Computed values

Within r2SCAN+rVV10 with independent particles and HSE06's gap, dirubidium selenide (space group P-62m) (gap: HSE06, wavelength: 589, thickness: 500) is found to have an independent-particle electronic dielectric constant of 3.66.

RbRuBr6 (space group R-3m) (gap: HSE06, wavelength: 589, thickness: 500) was studied in r2SCAN+rVV10 with independent particles and HSE06's gap, where its independent-particle electronic dielectric constant equals 8.22.

Within r2SCAN+rVV10 with independent particles and HSE06's gap, KLi3S2 (space group P4/nmm) (gap: HSE06, wavelength: 589, thickness: 500) is found to have an independent-particle electronic dielectric constant of 3.66.

Within r2SCAN+rVV10 with independent particles and HSE06's gap, Ba2BiH (space group P4/nmm) (gap: HSE06, wavelength: 589, thickness: 500) is found to have an independent-particle electronic dielectric constant of 8.97.

Within r2SCAN+rVV10 with independent particles and HSE06's gap, Rb2La3AsS4 (space group R-3m) (gap: HSE06, wavelength: 589, thickness: 500) is found to have an independent-particle electronic dielectric constant of 5.85.

Ba2LaInSe5 (space group Cmc2_1) (gap: HSE06, wavelength: 589, thickness: 500) was studied in r2SCAN+rVV10 with independent particles and HSE06's gap, where its independent-particle electronic dielectric constant equals 6.15.

Within r2SCAN with independent particles and HSE06's gap, LuAgF4 (space group I4/mcm) (gap: HSE06, wavelength: 589, thickness: 500) is found to have an independent-particle electronic dielectric constant of 2.59.

FeScF6 (space group R-3) (gap: HSE06, wavelength: 589, thickness: 500) was studied in r2SCAN+U with independent particles and HSE06's gap, where its independent-particle electronic dielectric constant equals 2.25.